## Ga2AlN3 (space group Imm2)
HSE06 hybrid DFT results
volume: 11.0 Å³ per atom

## strontium indate (space group Pnma, #62)
Boltzmann equation in r2SCAN results
share of the lattice thermal conductivity that is tunnelling between modes at 300 K by the Boltzmann equation in r2SCAN: 6.04 %
ratio of the best direction's lattice thermal conductivity to the worst's at 300 K by the Boltzmann equation in r2SCAN: 2.03
lattice thermal conductivity in its worst direction at 300 K by the Boltzmann equation in r2SCAN: 5.18 W/(m K)
mean width of the phonons, as a share of their frequency, at 300 K by the Boltzmann equation in r2SCAN: 2.04 %
mean lattice thermal conductivity in r2SCAN at 300 K: 7.11 W/(m K)

## platinum thallium phosphide (Pt5TlP) (space group P4/mmm, #123)
r2SCAN meta-GGA results
volume: 16.1 Å³ per atom

## Ta4Nb4Ru (space group R3), (10-10) surface
r2SCAN+rVV10 results
surface energy: 2.80 J/m²

## ε-vanadium oxyphosphate (space group Cc, #9)
HSE06 hybrid DFT results
calculated band gap: 3.30 eV

## copper titanium telluride (Cu3TiTe4) (space group P-43m, #215)
r2SCAN, from the optical spectrum results
plasma energy of the free electrons: 2.30 eV

## cobalt nickel silicide (CoNiSi4) (space group R-3m, #166)
PBEsol, Reuss's bound at 300 K results
Reuss bulk modulus at 300 K by PBEsol: 173.6 GPa

## nickel rhodium germanide (Ni15RhGe4) (space group P4/mmm, #123)
r2SCAN meta-GGA results
volume: 11.2 Å³ per atom

## GaGeTe (space group R-3m)
r2SCAN+D4 results
lowest optical vibration at Γ: 41 cm⁻¹
highest vibration at Γ, with the longitudinal shift: 297 cm⁻¹
static permittivity across the layers: 8.51

## TaV2C (space group Cmcm)
r2SCAN meta-GGA results
formation energy: -0.40 eV per atom

## Fe4Co8GaSi3 (space group R-3m)
r2SCAN meta-GGA results
volume: 11.1 Å³ per atom

## tantalum molybdenum carbide (TaMoC) (space group C2/m, #12), (100)-oriented surface
r2SCAN meta-GGA results
work function: 4.68 eV